First-principles data

Experiment gives Al2O3 (corundum, R-3c) a thermal conductivity of 0.3 W/(cm K) (in the basal plane, 298 K). When Al2O3 in R3m (temperature: 300, grain: 20) is calculated with HSE06, the highest principal lattice thermal conductivity at 300 K from the Peierls–Boltzmann equation with the HSE06 hybrid functional is 17.39 W/m-K, the isotopically pure mean κL at 300 K (HSE06, BTE) is 16.92 W/m-K, the 4ph share of the total scattering rate of heat-carrying phonons at 300 K (HSE06 phonon BTE) is 5.5 %, the MFP below which phonons contribute 50% of κ_lat at 300 K (HSE06, BTE) is 16.3 nm, the lattice thermal conductivity κa at 300 K (Boltzmann transport, HSE06 hybrid functional) is 16.67 W/m-K and the lattice thermal conductivity along the b axis at 300 K from the Boltzmann transport equation with HSE06 is 16.67 W/m-K.